Calculated properties

crystal	system	functional	remark	result
indium on the arsenic site near the HfO₂/indium-terminated InAs(001) interface	1.1 Å into the InAs from interface 2, the lower cation-terminated (001) face of InAs against HfO2, at a site bonded to 4 In	HISS	one site in one model; a metastable level in HSE06; includes a wider rearrangement of the stack; not converged with the cell's size; its depth differs with its charge; the same calculation in HSE06 missed its lab check	Fermi level position above the InAs VBM where the stable charge state changes between +2 and +1 0.50 eV
As monovacancy near the interface of Al₂O₃-capped, In-terminated InAs(001)	2.0 Å into the InAs from interface 1, the upper cation-terminated (001) face of InAs against Al2O3	DFT-HSE06	one site in one model; one charge is only metastable; includes a wider rearrangement of the stack; this method missed its lab check	Fermi level position above the InAs VBM where the stable charge state changes between -2 and -3 1.13 eV